Computed values

crystal & space group & functional & electron density of states mass [m_e] & effective density of conduction states at 300 K [per cm³] & distance to the next conduction band of its spin [eV] & hole mass [m_e] & hole density of states mass [m_e] & effective density of valence states at 300 K [per cm³] \\
\hline
monoclinic Na3FeRh2O6 & C2/m & r2SCAN+U & 22 & 2.7e+21 & 0.00 & 7.4 & 9.8 & 7.6e+20 \\